First-principles data

Q: What does PBE0-D3(BJ)/SMD//B3LYP-D4 give for the aqueous reaction Si(OH)(NH2)(SiH3)2 + H2O2 → Si(OH)(NH2)(SiH3)(OSiH3) + H2O (undissociated molecules at 1 mol/L in pure water, no explicit solvent) (remark: checked against only a few measurements)?
A: The Gibbs free energy of reaction at 25 °C is -513.1 kJ/mol.

Task: estimate the r²SCAN+rVV10 result for CoCp2 adsorbed on bare NiSi(010), in the setting Pnma, whose b is the shortest axis (not dissociated, surface concentration 0.89E14 cm-2) (remark: partly dissociated, with a bond stretched by over 18%; the thin slab distorts; the surface is metastable, as it has a lower form).
Answer: Bader charge on the adsorbate (net, positive for electron loss) -1.19 e, ΔΦ -0.59 eV and magnitude of the net Hirshfeld spin moment on the adsorbate 0.95 Bohr magnetons

Task: estimate the scalar-relativistic MP2 result for an isolated pair of neutral He and Tl atoms (lowest electronic state found, relative to the separate atoms) (remark: not checked against measurements; lacks spin-orbit coupling, which matters here).
Answer: interatomic potential energy U(r) at r = 2 Å 0.728 eV, interatomic potential energy U(r) at r = 2.2 Å 0.355 eV, interatomic potential energy U(r) at r = 2.4 Å 0.164 eV, interatomic potential energy U(r) at r = 2.6 Å 0.069 eV and interatomic potential energy U(r) at r = 2.8 Å 0.023 eV

Q: What does PBE0-D3(BJ)/SMD//B3LYP-D4 with no outer waters give for the aqueous conversion of [Co(NH3)4(H2O)2]²⁺ (octahedral, quartet) to [Co(NH3)4]²⁺ (tetrahedral, quartet) (H₂O(l) used to balance the equation) (remark: not checked against measurements)?
A: The standard Gibbs free energy change at 25 °C is -13.3 kJ/mol.

Task: estimate the transition-state theory on r²SCAN+rVV10 result for bis(2,4-dimethylpentadienyl)ruthenium adsorbed on a full inhibitor layer of (dimethylamino)trimethylsilane (bound by SiMe3(NMe2) → SiC5H14N* + ½ H2; 1.9 per nm²), less one molecule per cell, on bare ruthenium(0001) (1.57 nm² supercell, gas pressure 10 Pa) (remark: not checked against measurements; the inhibitors move aside, over an unknown barrier; with estimated vibrations).
Answer: log10 of the equilibrium fractional coverage by the intact molecule at 250 °C, ignoring reactions 0.0

Task: estimate the CCSD(T)//ωB97X-D3(BJ) result for gaseous As(NH2)3 (name: triaminoarsine) (remark: not checked against measurements).
Answer: first vertical ionization energy 8.94 eV and adiabatic ionization energy (AIE) 8.17 eV

Q: What does ωB97M-V//ωB97X-D3(BJ) give for gaseous BHF2 (name: difluoroborane)?
A: The first vertical ionization energy is 14.21 eV.

Q: What does PBE0-D3(BJ)//ωB97X-D3(BJ) give for the gas-phase dissociative electron attachment e⁻ + Ni(C2Me2)(CO)3 → Ni(CO)3⁻ + MeC≡CMe (C2Me2: 2-butyne) (remark: not checked against measurements)?
A: The 0 K thermochemical threshold energy is -0.62 eV.

Q: What does rev-vdW-DF2//r²SCAN+rVV10 give for the reaction Y(acac)* + F* + Hacac(g) → Y(acac)2* + HF(g) at a top Y atom (originally bonded to 3 O and 3 F) on F-terminated bixbyite Y₂O₃(111) (3.1 F nm⁻²) (1.94 nm² supercell) (remark: not checked against measurements; a state may be metastable)?
A: The reaction energy of the ligand's uptake is 0.31 eV.

Q: What does r²SCAN+rVV10 give for a free-standing (011) film of 16 cation layers cut from monoclinic (P21/c) Hf0.5Zr0.5O2 (Hf and Zr in alternate planes, bare) (remark: this method missed its lab check)?
A: The cation layer 7–8 spacing change vs. bulk (layer 1 on the higher-E_vac side) is -0.1 %, the cation layer 8–9 spacing change vs. bulk (layer 1 on the higher-E_vac side) is 0.1 %, the cation layer 9–10 spacing change vs. bulk (layer 1 on the higher-E_vac side) is 0.0 %, the cation layer 10–11 spacing change vs. bulk (layer 1 on the higher-E_vac side) is 0.2 %, the cation layer 11–12 spacing change vs. bulk (layer 1 on the higher-E_vac side) is -0.6 % and the cation layer 12–13 spacing change vs. bulk (layer 1 on the higher-E_vac side) is 0.9 %.

Task: estimate the PBEsol result for jacutingaite (Pt₂HgSe₃) (r2SCAN lattice parameters and atomic positions).
Answer: ρ₀λ product along a (constant mean free path approximation) 58.4 ×10⁻¹⁶ Ω m², resistivity–mean free path product for transport along c, constant-λ approximation 117 ×10⁻¹⁶ Ω m² and ρ0λ from the directionally averaged conductivity in the constant-mean-free-path approximation 70.0 ×10⁻¹⁶ Ω m²

Task: estimate the PBEsol + Landauer transport result for the fluorite CoSi₂ Σ11 (113)[11̄0] symmetric tilt boundary with C replacing Si (boundary loaded with 2.13 solute atoms per nm²) (remark: the same calculation in r2SCAN missed its lab check on pure metals' clean boundaries).
Answer: solute-induced increase in specific grain boundary resistance 0.16 fΩ m², areal resistance 2.01 fΩ m², electron reflection coefficient R (mean) 61.9 % and areal Landauer conductance 0.3081 ×10¹⁵ S/m²

Task: estimate the r²SCAN result for the Ir/Ti/Ir trilayer of fcc Ir(111) and hcp Ti(0001), the Ti being 4 atomic planes thick (lowest layer named first, shared in-plane supercell holding 16:13:16 surface cells, peak strain 1.8%, angle between close-packed rows across the lower interface 14°, across the upper 14°, metal on the two sides in twinned orientations) (remark: an idealized interface).
Answer: layer spacing where the titanium meets the upper iridium 2.17 angstrom and shortest interatomic distance between the Ti layer and the Ir above it 2.38 angstrom

Task: estimate the RPBE result for a single Mo adatom on the Cu(100) surface alloy with 25 at.% Pt in the outermost layer (remark: the same calculation in r2SCAN+rVV10 missed its lab check on metal adatoms; functionals disagree on its spin; the added element's arrangement is assumed).
Answer: adatom adsorption energy, E_ads = E(slab+atom) − E(slab) − E(atom) -2.547 eV

Q: What does ωB97M-V//r²SCAN+rVV10 give for C2H4 adsorbed on Si(110), with one H on each top Si atom (coverage 0.80 per nm², intact) (remark: not checked against measurements; at best metastable, as a reacted form is lower in r2SCAN+rVV10)?
A: The adsorption energy (negative if bound) is -0.19 eV.

Q: What does HSE06-D3(BJ)//r²SCAN+rVV10 give for the reaction HfCl4 → HfCl3* + Cl* at a full inhibitor layer of butanethiol (bound by BuSH + OH* → C4H9S* + H2O; 5.2 per nm²), less one molecule per cell, on amorphous InGaZnO4 with 6.9 OH per nm² (1.16 nm² cell) (remark: not checked against measurements; from a constrained structure, not a true saddle; one patch of a glass that a learned potential made; the slab has a lower form; the top may be a constrained point on the way into the layer)?
A: The ETS − E(separated reactants) is -0.53 eV and the transition-state destabilization by the inhibitor (positive if raised), inhibited minus uninhibited surface at their respective best sites is 1.33 eV.